At the SevenNet-l3i5 (machine-learned potential) level, Zn2ScAl3O8 in Cm, no. 8 shows a volume per atom of 10.6 Å³/atom.
According to r²SCAN, Ba3ZrTi2O9 in P4/mmm (+4.5% shear strain between [110] and [001]) has an average electron effective mass of 0.71 m_0.
According to vdW-DF, Ta2O5 in Pmmn, no. 59 (+1.5% biaxial strain parallel to (001)) has a directionally averaged hole effective mass (harmonic mean) of 2.255 m_0.
According to PBE, Ta2NbC3 in C2/c, no. 15 has an electronic DOS in a window of about ±0.4 eV centered on the Fermi energy of 0.338 states/eV per atom and an energy relative to the Immm ordering of 0.403 meV atom⁻¹.